* m-HfO2 (-111) slab in vacuum (P21/c, 6 cation layers), bare, doped with 1 La for Hf and 1 interstitial H per 44 Å² cell, dopants in the outermost cation layer: r²SCAN+rVV10 (remark: not checked against measurements) solution energy (taking up hexagonal La2O3 and H2O and giving off monoclinic HfO2) -1.959 eV per La, change on doping in the vacuum-level step (face near the dopants minus far face) -1.39 eV